SrTiO3–SrHfO3 perovskite superlattice with (110) orientation, repeating sequence of 1 then 3 cation planes, unstressed cell | HSE06 on r2SCAN+rVV10 geometries (remark: not checked against measurements) | energy relative to 0.25 perovskite SrTiO3 + 0.75 perovskite SrHfO3: 44.7 meV per formula unit